First-principles data

Q: What does PBEsol + non-self-consistent spin-orbit coupling on rescaled r2SCAN geometries give for PdSi (Pnma) (remark: not checked against measurements)?
A: The bulk ballistic conductance per area at 300 K (along [100]) is 0.601 ×10¹⁵ S/m².

Task: estimate the RPBE on rescaled r2SCAN geometries result for Ta2Si (I4/mcm) (remark: not checked against measurements).
Answer: bulk ballistic conductance per area at 300 K (along [010]) 0.401 ×10¹⁵ S/m²

Q: What does RPBE on rescaled r2SCAN geometries give for Al3 Ir1 (P63/mmc) (remark: not checked against measurements)?
A: The bulk ballistic conductance per area at 300 K (along [0001]) is 0.377 ×10¹⁵ S/m².

Task: estimate the PBEsol + non-self-consistent spin-orbit coupling on rescaled r2SCAN geometries result for Al1 Mo3 (Pm-3n) (remark: not checked against measurements).
Answer: bulk ballistic conductance per area at 300 K (along [1-10]) 0.482 ×10¹⁵ S/m²

Q: What does RPBE on rescaled r2SCAN geometries give for PtAl2 (Fm-3m) (remark: not checked against measurements)?
A: The bulk ballistic conductance per area at 300 K (along [1-10]) is 0.865 ×10¹⁵ S/m².